We ran HSE06 on V_Si near the SiO<sub>2</sub>/4H-SiC(11-20) interface (0.7 Å from interface 2 inside the 4H-SiC, coordinated by 3 C and 1 O) (remark: one site in one model; a metastable level; the defect moves or rebonds away from this site; includes a wider rearrangement of the stack; its rebonding leaves an atom further out short of a bond; a broken-symmetry spin state; this method missed its lab check) and found that its vertical 0-to--1 level measured from the valence band maximum of 4H-SiC is 2.16 eV, its Franck-Condon relaxation energy in charge state -1 after the vertical transition from 0 is 0.48 eV, its vertical -1-to-0 level measured from the valence band maximum of 4H-SiC is 1.18 eV, its Franck-Condon relaxation energy in charge state 0 after the vertical transition from -1 is 0.50 eV and its mass-weighted displacement ΔQ between charge states 0 and -1 is 1.3 amu^½ Å.